According to r2SCAN, orthorhombic Bi2SiO5 (space group #36) (absolute temperature 300 K) has a lattice thermal conductivity of 2.0 W/(m K), an isotopically pure lattice thermal conductivity of 2.0 W/(m K), a lattice thermal conductivity in 100 nm grains of 1.8 W/(m K), a lattice thermal diffusivity of 0.88 mm²/s, an isochoric heat capacity of 2.24 MJ/(m³ K) and a heat capacity weighted anharmonic linewidth percent of frequency of 4.2.
At the r2SCAN level, CsMgH3 (space group #166) (absolute temperature 300 K) shows a lattice thermal conductivity of 4.6 W/(m K), an isotopically pure lattice thermal conductivity of 4.7 W/(m K), a lattice thermal conductivity in 100 nm grains of 2.6 W/(m K), a lattice thermal diffusivity of 3.3 mm²/s, an isochoric heat capacity of 1.42 MJ/(m³ K) and a heat capacity weighted anharmonic linewidth percent of frequency of 3.0.
According to r2SCAN, orthorhombic NaTaO3 (space group Pnma) (at 300 K) has a lattice thermal conductivity (a) of 4.7 W/(m K), a lattice thermal conductivity (b) of 4.3 W/(m K) and a lattice thermal conductivity (c) of 4.7 W/(m K).
According to r2SCAN, Li4Ba3As4 (space group #71) (absolute temperature 600 K) has a lattice thermal conductivity (a) of 0.94 W/(m K), a lattice thermal conductivity (b) of 0.78 W/(m K) and a lattice thermal conductivity (c) of 0.55 W/(m K).
At the r2SCAN level, Ca2BiNbO6 (space group #36) (absolute temperature 300 K) shows a lattice thermal conductivity (a) of 1.2 W/(m K), a lattice thermal conductivity (b) of 0.86 W/(m K) and a lattice thermal conductivity (c) of 1.6 W/(m K).
According to r2SCAN, SrAu2F8 (space group #97) (absolute temperature 300 K) has a lattice thermal conductivity of 1.5 W/(m K), an isotopically pure lattice thermal conductivity of 1.5 W/(m K), a lattice thermal conductivity in 100 nm grains of 1.1 W/(m K), a lattice thermal diffusivity of 0.69 mm²/s, an isochoric heat capacity of 2.12 MJ/(m³ K) and a heat capacity weighted anharmonic linewidth percent of frequency of 4.3.
At the r²SCAN+U level, ZrMoO4 (space group #12) (absolute temperature 300 K) shows a lattice thermal conductivity of 20 W/(m K), an isotopically pure lattice thermal conductivity of 21 W/(m K), a lattice thermal conductivity in 100 nm grains of 13 W/(m K), a lattice thermal diffusivity of 7.9 mm²/s, an isochoric heat capacity of 2.59 MJ/(m³ K) and a heat capacity weighted anharmonic linewidth percent of frequency of 1.7.
At the r²SCAN+rVV10 level, rock-salt CaTe (space group Fm-3m) (at 300 K) shows a lattice thermal conductivity of 12 W/(m K), an isotopically pure lattice thermal conductivity of 12 W/(m K), a lattice thermal conductivity in 100 nm grains of 6.2 W/(m K), a lattice thermal diffusivity of 9.3 mm²/s, an isochoric heat capacity of 1.25 MJ/(m³ K) and a heat capacity weighted anharmonic linewidth percent of frequency of 1.2.